Simulation summary

Within r2SCAN+rVV10, aniline adsorbed on Si(111), with one OH on each top Si atom (coverage 0.87 per nm², intact) (remark: an idealized termination) is found to have a distortion energy of the surface on adsorption of 0.22 eV, an E_def(adsorbate) of 0.02 eV, an interaction energy between the distorted adsorbate and distorted surface of -1.08 eV and a nonlocal vdW term of the adsorption energy of -0.30 eV.
Within r2SCAN+rVV10, OH adsorbed on AlN(0001) with 3/4 ML F (three F per four top Al atoms) (coverage 1.00 per nm², intact) (remark: the slab has an unscreened polarization field; a bond of the surface opens) is found to have a distortion energy of the surface on adsorption of 4.19 eV, an E_def(adsorbate) of 0.00 eV, an interaction energy between the distorted adsorbate and distorted surface of -6.74 eV, a nonlocal vdW term of the adsorption energy of -0.11 eV, a ΔZPE_ads of 0.18 eV and an ω_max of the adsorbate (harmonic) of 3715 1/cm.
Within r2SCAN+rVV10, SiH2(NHtBu)2 adsorbed on GaN(0001), with NH2 on three in four of the top Ga atoms and NH3 on the rest (coverage 0.95 per nm², intact) (remark: the slab has an unscreened polarization field) is found to have a distortion energy of the surface on adsorption of 0.01 eV, an E_def(adsorbate) of 0.03 eV, an interaction energy between the distorted adsorbate and distorted surface of -0.77 eV and a nonlocal vdW term of the adsorption energy of -0.54 eV.
Within r2SCAN+rVV10, GeH4* on bixbyite In2O3(111) fluorinated with 3.4 bridging F per nm² (coverage 0.56 per nm², intact) (remark: at best metastable, as a reacted form is lower in r2SCAN+rVV10) is found to have a distortion energy of the surface on adsorption of 0.01 eV, an E_def(adsorbate) of 0.00 eV, an interaction energy between the distorted adsorbate and distorted surface of -0.52 eV, a nonlocal vdW term of the adsorption energy of -0.22 eV, a ΔZPE_ads of 0.03 eV and an ω_max of the adsorbate (harmonic) of 2199 1/cm.
ZrCl4 adsorbed on H-terminated diamond(111) (one H per surface C) (coverage 1.14 per nm², intact) was studied in r2SCAN+rVV10, where its distortion energy of the surface on adsorption equals 0.00 eV, its E_def(adsorbate) equals 0.00 eV, its interaction energy between the distorted adsorbate and distorted surface equals -0.40 eV, its nonlocal vdW term of the adsorption energy equals -0.33 eV, its ΔZPE_ads equals 0.01 eV and its ω_max of the adsorbate (harmonic) equals 426 1/cm.
WF6 adsorbed on hydroxylated tetragonal SrTiO3(001), SrO-terminated, with 3.3 OH bridging two Sr and 3.3 lattice OH per nm² (coverage 0.83 per nm², intact) was studied in r2SCAN+rVV10 (remark: the real surface's reconstruction is left out; the surface is metastable, as it has a lower form; a bond of the surface opens), where its distortion energy of the surface on adsorption equals 2.46 eV, its E_def(adsorbate) equals 3.72 eV, its interaction energy between the distorted adsorbate and distorted surface equals -9.73 eV and its nonlocal vdW term of the adsorption energy equals -0.49 eV.
Si(OEt)4 adsorbed on hydroxylated monoclinic HfO2(001), with 7.6 bridging OH per nm² (coverage 0.95 per nm², intact) was studied in r2SCAN+rVV10, where its distortion energy of the surface on adsorption equals 0.82 eV, its E_def(adsorbate) equals 3.08 eV, its interaction energy between the distorted adsorbate and distorted surface equals -5.68 eV and its nonlocal vdW term of the adsorption energy equals -0.92 eV.
CH4 on OH/H-terminated GaAs(110), one OH per top Ga and one H per top As (coverage 0.74 per nm², intact) was studied in r2SCAN+rVV10 (remark: the surface is metastable, as it has a lower form), where its distortion energy of the surface on adsorption equals 0.01 eV, its E_def(adsorbate) equals 0.00 eV, its interaction energy between the distorted adsorbate and distorted surface equals -0.16 eV, its nonlocal vdW term of the adsorption energy equals -0.09 eV, its ΔZPE_ads equals 0.03 eV and its ω_max of the adsorbate (harmonic) equals 3139 1/cm.
Within r2SCAN+rVV10, N2O adsorbed at the bare (110) facet of In0.5Ga0.5As (coverage 0.69 per nm², intact) (remark: the alloy is an ordered stand-in) is found to have a distortion energy of the surface on adsorption of 0.01 eV, an E_def(adsorbate) of 0.00 eV, an interaction energy between the distorted adsorbate and distorted surface of -0.36 eV, a nonlocal vdW term of the adsorption energy of -0.14 eV, a ΔZPE_ads of 0.02 eV and an ω_max of the adsorbate (harmonic) of 2364 1/cm.
Within r2SCAN+rVV10, SiH2(NHtBu)2 adsorbed on a free monolayer of WS2 (coverage 0.72 per nm², intact) is found to have a distortion energy of the surface on adsorption of 0.00 eV, an E_def(adsorbate) of 0.01 eV, an interaction energy between the distorted adsorbate and distorted surface of -0.65 eV and a nonlocal vdW term of the adsorption energy of -0.54 eV.
RuCp2 adsorbed on hydroxylated MgO(111), with 13.1 bridging OH per nm² (coverage 1.09 per nm², intact) was studied in r2SCAN+rVV10, where its distortion energy of the surface on adsorption equals 0.06 eV, its E_def(adsorbate) equals 0.00 eV, its interaction energy between the distorted adsorbate and distorted surface equals -0.67 eV and its nonlocal vdW term of the adsorption energy equals -0.42 eV.
SF6 on anatase TiO2(101) fluorinated to 5.2 nm⁻² terminal F plus 5.2 nm⁻² bridging F (coverage 0.86 per nm², intact) was studied in r2SCAN+rVV10, where its distortion energy of the surface on adsorption equals 0.00 eV, its E_def(adsorbate) equals 0.00 eV, its interaction energy between the distorted adsorbate and distorted surface equals -0.26 eV and its nonlocal vdW term of the adsorption energy equals -0.20 eV.
BF3 adsorbed on fluorinated β-Ga2O3(010) with 2.9 terminal and 8.7 bridging F per nm² (coverage 0.73 per nm², intact) was studied in r2SCAN+rVV10 (remark: the surface is metastable, as it has a lower form), where its distortion energy of the surface on adsorption equals 0.50 eV, its E_def(adsorbate) equals 1.33 eV, its interaction energy between the distorted adsorbate and distorted surface equals -3.07 eV, its nonlocal vdW term of the adsorption energy equals -0.22 eV, its ΔZPE_ads equals 0.03 eV and its ω_max of the adsorbate (harmonic) equals 1368 1/cm.
Ta(NtBu)(NEt2)3 adsorbed on 4H-SiC(0001), with one H on each top Si atom (coverage 0.64 per nm², intact) was studied in r2SCAN+rVV10, where its distortion energy of the surface on adsorption equals 0.00 eV, its E_def(adsorbate) equals 0.02 eV, its interaction energy between the distorted adsorbate and distorted surface equals -0.77 eV and its nonlocal vdW term of the adsorption energy equals -0.72 eV.
Within r2SCAN+rVV10, SiMe4 adsorbed on Ge(100)-(2×1), with one OH and one H on each dimer, and every OH on the same side of the row (coverage 0.78 per nm², intact) is found to have a distortion energy of the surface on adsorption of 0.02 eV, an E_def(adsorbate) of 0.01 eV, an interaction energy between the distorted adsorbate and distorted surface of -0.41 eV and a nonlocal vdW term of the adsorption energy of -0.26 eV.
Within r2SCAN+rVV10, Mo(C6H6)2 on clean Ru(0001) (coverage 0.99 per nm², intact) (remark: partly dissociated, with a bond stretched by over 18%; at best metastable, as a reacted form is lower in r2SCAN+rVV10) is found to have a distortion energy of the surface on adsorption of 0.42 eV and an E_def(adsorbate) of 6.01 eV.
SiH3(NMe2) adsorbed on Co(0001), with a full layer of H in fcc hollows (coverage 1.19 per nm², intact) was studied in r2SCAN+rVV10, where its distortion energy of the surface on adsorption equals 0.01 eV, its E_def(adsorbate) equals 0.01 eV, its interaction energy between the distorted adsorbate and distorted surface equals -0.55 eV and its nonlocal vdW term of the adsorption energy equals -0.38 eV.
Ti(OiPr)4 adsorbed on bare β-Si3N4(0001) (coverage 0.67 per nm², intact) was studied in r2SCAN+rVV10 (remark: the surface is metastable, as it has a lower form), where its distortion energy of the surface on adsorption equals 1.35 eV, its E_def(adsorbate) equals 2.77 eV, its interaction energy between the distorted adsorbate and distorted surface equals -10.36 eV and its nonlocal vdW term of the adsorption energy equals -1.18 eV.
Within r2SCAN+rVV10, EtOH adsorbed on bare amorphous Al2O3 (coverage 0.90 per nm², intact) (remark: one small patch, and a learned potential made the glass; at best metastable, as a reacted form is lower in r2SCAN+rVV10) is found to have a distortion energy of the surface on adsorption of 0.29 eV, an E_def(adsorbate) of 0.06 eV, an interaction energy between the distorted adsorbate and distorted surface of -1.93 eV and a nonlocal vdW term of the adsorption energy of -0.20 eV.
Within r2SCAN+rVV10, PH3 adsorbed on α-quartz SiO2(10-10) with 7.6 vicinal silanol groups per square nanometre (coverage 0.76 per nm², intact) is found to have a distortion energy of the surface on adsorption of 0.12 eV, an E_def(adsorbate) of 0.02 eV, an interaction energy between the distorted adsorbate and distorted surface of -0.46 eV, a nonlocal vdW term of the adsorption energy of -0.13 eV, a ΔZPE_ads of 0.05 eV and an ω_max of the adsorbate (harmonic) of 2448 1/cm.
Within r2SCAN+rVV10, Si(OEt)4 adsorbed on hydroxylated wurtzite ZnO(0001), with 5.6 bridging OH per nm² (coverage 0.92 per nm², intact) (remark: the slab has an unscreened polarization field; a bond of the surface opens) is found to have a distortion energy of the surface on adsorption of 2.42 eV, an E_def(adsorbate) of 4.22 eV, an interaction energy between the distorted adsorbate and distorted surface of -8.80 eV and a nonlocal vdW term of the adsorption energy of -0.90 eV.
Within r2SCAN+rVV10, a TDMAT adsorbate on the otherwise clean Pt(111) surface (coverage 0.94 per nm², intact) (remark: the program warned about an electronic state) is found to have a distortion energy of the surface on adsorption of 0.71 eV, an E_def(adsorbate) of 1.76 eV, an interaction energy between the distorted adsorbate and distorted surface of -6.00 eV and a nonlocal vdW term of the adsorption energy of -1.44 eV.
SiH2Cl2 adsorbed on InP(100)-(2×2), ending in P dimers with one H each (coverage 0.72 per nm², intact) was studied in r2SCAN+rVV10 (remark: at best metastable, as a reacted form is lower in r2SCAN+rVV10), where its distortion energy of the surface on adsorption equals 0.01 eV, its E_def(adsorbate) equals 0.01 eV, its interaction energy between the distorted adsorbate and distorted surface equals -0.52 eV, its nonlocal vdW term of the adsorption energy equals -0.30 eV, its ΔZPE_ads equals 0.01 eV and its ω_max of the adsorbate (harmonic) equals 2299 1/cm.
Within r2SCAN+rVV10, O2 adsorbed at the bare (110) facet of GaP (coverage 0.80 per nm², intact) (remark: at best metastable, as a reacted form is lower in r2SCAN+rVV10) is found to have a distortion energy of the surface on adsorption of 1.16 eV, an E_def(adsorbate) of 1.73 eV, an interaction energy between the distorted adsorbate and distorted surface of -3.69 eV, a nonlocal vdW term of the adsorption energy of -0.14 eV, a ΔZPE_ads of 0.04 eV and an ω_max of the adsorbate (harmonic) of 751 1/cm.